DFT results

amorphous mixed oxide of indium, gallium and zinc in the atomic proportions 2:3:1, O atom (bonded to 2 Ga and 1 Zn; 3.74 Å from the defect) at an O vacancy holding two H (charge +2; as one H on metal and a hydroxyl; the missing O was bonded to 1 In, 2 Ga and 1 Zn; nearest metals Ga at 1.8 Å, Ga at 2.3 Å, In at 2.4 Å, Zn at 2.8 Å and Ga at 3.4 Å) by LAK on r2SCAN geometries (remark: such values missed their lab check; a learned potential made the glass) → electric quadrupole coupling constant C_Q of the O-17 nucleus 4.20 MHz
a-InGaZnO4 at a low density of 4.75 g/cm³, O atom (bonded to 2 In, 1 Ga and 1 Zn; 3.37 Å from the defect) at two interstitial H from a split H2 (charge 0; as one H on metal and a hydroxyl; the metals nearest to either H are Zn at 1.9 Å, In at 1.9 Å, Ga at 2.4 Å, In at 2.5 Å and Zn at 3.2 Å) by LAK on r2SCAN geometries (remark: such values missed their lab check; a learned potential made the glass) → electric quadrupole coupling constant C_Q of the O-17 nucleus 1.57 MHz
amorphous mixed oxide of indium, gallium and zinc in the atomic proportions 3:1:1, O atom (bonded to 2 In and 1 Ga; 3.60 Å from the defect) at an O vacancy holding one H (charge +1; as H on metal; the missing O was bonded to 2 In and 2 Zn; nearest metals Zn at 1.7 Å, Zn at 1.8 Å, In at 2.5 Å, In at 2.7 Å and Zn at 3.6 Å) by LAK on r2SCAN geometries (remark: such values missed their lab check; a learned potential made the glass) → electric quadrupole coupling constant C_Q of the O-17 nucleus 5.64 MHz
amorphous gallium zinc oxide with an atomic Ga:Zn ratio of 1:1, O atom (bonded to 2 Ga and 1 Zn; 3.93 Å from the defect) at interstitial H (charge +1; as a hydroxyl; nearest metals Ga at 2.4 Å, Zn at 2.5 Å, Ga at 2.6 Å, Zn at 3.1 Å and Zn at 3.1 Å) by r²SCAN (remark: such values missed their lab check; a learned potential made the glass; includes a lasting rearrangement of the glass) → electric quadrupole coupling constant C_Q of the O-17 nucleus 5.27 MHz, electric-field-gradient (EFG) asymmetry η 0.56
amorphous indium zinc oxide with an atomic In:Zn ratio of 5:1, O atom (bonded to 3 In and 1 Zn; 3.02 Å from the defect) at an O vacancy (charge +2; the missing O was bonded to 3 In; nearest metals In at 2.3 Å, In at 2.5 Å, In at 3.2 Å, In at 3.6 Å and In at 3.7 Å) by LAK on r2SCAN geometries (remark: such values missed their lab check; a learned potential made the glass; includes a lasting rearrangement of the glass; the sign means little, as η is near 1) → electric quadrupole coupling constant C_Q of the O-17 nucleus 2.84 MHz
amorphous gallium zinc oxide with an atomic Ga:Zn ratio of 2:1, O atom (bonded to 2 Ga and 1 Zn; 3.33 Å from the defect) at interstitial H (charge -1; as H on metal; nearest metals Ga at 1.6 Å, Zn at 1.8 Å, Ga at 3.0 Å, Ga at 3.1 Å and Ga at 3.2 Å) by r²SCAN (remark: such values missed their lab check; a learned potential made the glass; usually not the lowest form at this charge; includes a lasting rearrangement of the glass; the sign means little, as η is near 1) → electric quadrupole coupling constant C_Q of the O-17 nucleus 2.94 MHz, electric-field-gradient (EFG) asymmetry η 0.97
amorphous mixed oxide of indium, gallium and zinc in the atomic proportions 1:4:1, O atom (bonded to 2 In and 1 Ga; 3.12 Å from the defect) at an O vacancy (charge +2; the missing O was bonded to 2 Ga and 2 Zn; nearest metals Ga at 2.0 Å, Zn at 2.4 Å, Ga at 2.8 Å, Zn at 2.9 Å and Zn at 3.3 Å) by r²SCAN (remark: such values missed their lab check; a learned potential made the glass) → electric quadrupole coupling constant C_Q of the O-17 nucleus 5.73 MHz, electric-field-gradient (EFG) asymmetry η 0.61
amorphous gallium zinc oxide with an atomic Ga:Zn ratio of 5:1, O atom (bonded to 3 Ga; 2.39 Å from the defect) at an O vacancy holding two H (charge 0; as two H on metals; the missing O was bonded to 2 Ga and 1 Zn; nearest metals Ga at 1.7 Å, Ga at 1.9 Å, Zn at 2.0 Å, Ga at 3.0 Å and Ga at 3.2 Å) by LAK on r2SCAN geometries (remark: such values missed their lab check; a learned potential made the glass) → electric quadrupole coupling constant C_Q of the O-17 nucleus 5.88 MHz
amorphous indium gallium oxide with an atomic In:Ga ratio of 2:1, O atom (bonded to 1 In and 2 Ga; 3.89 Å from the defect) at an O vacancy holding one H (charge -1; as H on metal; the missing O was bonded to 4 In; nearest metals In at 2.1 Å, In at 2.2 Å, In at 2.3 Å, In at 2.4 Å and Ga at 2.7 Å) by HSE06 on r2SCAN geometries (remark: such values missed their lab check; a learned potential made the glass; it may ionize in a larger cell; metals trap two of the electrons, and in HSE06 such forms are almost never as stable as charge +1) → electric quadrupole coupling constant C_Q of the O-17 nucleus 4.57 MHz
amorphous indium gallium oxide with an atomic In:Ga ratio of 1:5, O atom (bonded to 3 Ga at 1.86 to 1.88 Å) (the 2nd highest in coupling of 3 such), defect-free, quenched sample 4 by r²SCAN (remark: such values missed their lab check; a learned potential made the glass) → electric quadrupole coupling constant C_Q of the O-17 nucleus 6.21 MHz, electric-field-gradient (EFG) asymmetry η 0.21
amorphous indium zinc oxide with an atomic In:Zn ratio of 1:5, O atom (bonded to 1 In and 3 Zn; 3.75 Å from the defect) at an O vacancy with one H 4.0 Å away (charge -1; as H on metal; the missing O was bonded to 4 Zn; the metals nearest to the vacant site are In at 1.9 Å, Zn at 2.0 Å, Zn at 2.0 Å, Zn at 2.0 Å and In at 3.2 Å) by r²SCAN (remark: such values missed their lab check; a learned potential made the glass; it may ionize in a larger cell; metals trap two of the electrons, and in HSE06 such forms are almost never as stable as charge +1) → electric quadrupole coupling constant C_Q of the O-17 nucleus 2.92 MHz, electric-field-gradient (EFG) asymmetry η 0.48
amorphous indium zinc oxide with an atomic In:Zn ratio of 2:1, O atom (bonded to 3 In and 1 Zn; 3.44 Å from the defect) at interstitial H (charge -1; as H on metal; nearest metals In at 1.9 Å, In at 2.0 Å, In at 2.2 Å, In at 3.0 Å and Zn at 3.3 Å) by HSE06 on r2SCAN geometries (remark: such values missed their lab check; a learned potential made the glass; usually not the lowest form at this charge; includes a lasting rearrangement of the glass) → electric quadrupole coupling constant C_Q of the O-17 nucleus 3.02 MHz
amorphous In-Ga-Zn oxide (In:Ga:Zn = 3:2:1), O atom (bonded to 2 In, 1 Ga and 1 Zn at 1.83 to 2.37 Å), defect-free, quenched sample 8 by HSE06 on r2SCAN geometries (remark: such values missed their lab check; a learned potential made the glass) → electric quadrupole coupling constant C_Q of the O-17 nucleus 3.67 MHz
amorphous indium gallium oxide with an atomic In:Ga ratio of 1:2, O atom (bonded to 1 In and 2 Ga; 1.68 Å from the defect) at interstitial H (charge +1; as a hydroxyl; nearest metals Ga at 2.5 Å, Ga at 2.6 Å, Ga at 2.8 Å, Ga at 2.9 Å and In at 3.1 Å) by LAK on r2SCAN geometries (remark: such values missed their lab check; a learned potential made the glass; includes a lasting rearrangement of the glass) → electric quadrupole coupling constant C_Q of the O-17 nucleus -3.75 MHz
amorphous indium zinc oxide with an atomic In:Zn ratio of 1:2, O atom (bonded to 3 In and 1 Zn; 2.86 Å from the defect) at interstitial H (charge +1; as a hydroxyl; nearest metals Zn at 2.3 Å, Zn at 2.4 Å, Zn at 2.5 Å, In at 2.6 Å and Zn at 2.7 Å) by LAK on r2SCAN geometries (remark: such values missed their lab check; a learned potential made the glass; includes a lasting rearrangement of the glass) → electric quadrupole coupling constant C_Q of the O-17 nucleus -2.48 MHz
amorphous mixed oxide of indium, gallium and zinc in the atomic proportions 1:1:2, O atom (bonded to 4 Zn; 3.47 Å from the defect) at an O vacancy holding two H (charge 0; as two H on metals; the missing O was bonded to 2 In and 2 Zn; nearest metals Zn at 1.8 Å, In at 2.2 Å, In at 2.4 Å, Zn at 2.6 Å and Ga at 3.3 Å) by LAK on r2SCAN geometries (remark: such values missed their lab check; a learned potential made the glass) → electric quadrupole coupling constant C_Q of the O-17 nucleus -1.88 MHz
amorphous indium zinc oxide with an atomic In:Zn ratio of 1:1, O atom (bonded to 2 In and 2 Zn at 1.93 to 2.20 Å) (the higher in coupling of 2 such), defect-free, quenched sample 7 by r²SCAN (remark: such values missed their lab check; a learned potential made the glass) → electric quadrupole coupling constant C_Q of the O-17 nucleus 1.35 MHz, electric-field-gradient (EFG) asymmetry η 0.26
amorphous In-Ga oxide (In:Ga = 3:1), O atom (bonded to 3 In and 1 Ga; 2.86 Å from the defect) at an O vacancy (charge 0; the missing O was bonded to 4 In; nearest metals In at 1.7 Å, In at 2.3 Å, In at 2.6 Å, In at 2.7 Å and Ga at 2.9 Å) by r²SCAN (remark: such values missed their lab check; a learned potential made the glass; it may ionize in a larger cell) → electric quadrupole coupling constant C_Q of the O-17 nucleus 3.44 MHz, electric-field-gradient (EFG) asymmetry η 0.50
amorphous indium zinc oxide with an atomic In:Zn ratio of 1:3, O atom (bonded to 1 In and 2 Zn; 3.81 Å from the defect) at two interstitial H from a split H2 (charge 0; as one H on metal and a hydroxyl; the metals nearest to either H are Zn at 1.6 Å, Zn at 2.3 Å, Zn at 2.4 Å, Zn at 2.4 Å and Zn at 2.6 Å) by r²SCAN (remark: such values missed their lab check; a learned potential made the glass) → electric quadrupole coupling constant C_Q of the O-17 nucleus 2.42 MHz, electric-field-gradient (EFG) asymmetry η 0.75
amorphous gallium zinc oxide with an atomic Ga:Zn ratio of 1:5, O atom (bonded to 1 Ga and 2 Zn; 3.50 Å from the defect) at an O vacancy with one H 2.3 Å away (charge -1; as H on metal; the missing O was bonded to 2 Ga and 1 Zn; the metals nearest to the vacant site are Ga at 1.6 Å, Ga at 1.8 Å, Zn at 2.5 Å, Zn at 2.9 Å and Zn at 3.3 Å) by r²SCAN (remark: such values missed their lab check; a learned potential made the glass; metals trap two of the electrons, and in HSE06 such forms are almost never as stable as charge +1) → electric quadrupole coupling constant C_Q of the O-17 nucleus 5.81 MHz, electric-field-gradient (EFG) asymmetry η 0.26
amorphous gallium zinc oxide with an atomic Ga:Zn ratio of 1:2, O atom (bonded to 3 Ga; 3.97 Å from the defect) at an O vacancy with one H 2.6 Å away (charge -1; as H on metal; the missing O was bonded to 4 Zn; the metals nearest to the vacant site are Zn at 1.5 Å, Zn at 1.6 Å, Zn at 1.8 Å, Zn at 2.1 Å and Zn at 3.5 Å) by HSE06 on r2SCAN geometries (remark: such values missed their lab check; a learned potential made the glass; metals trap two of the electrons, and in HSE06 such forms are almost never as stable as charge +1) → electric quadrupole coupling constant C_Q of the O-17 nucleus 5.04 MHz